## ordered Hf₀.₇₅Zr₀.₂₅O₂ (No. 25)
DFT (PBE) results
volume: 11 Å³/atom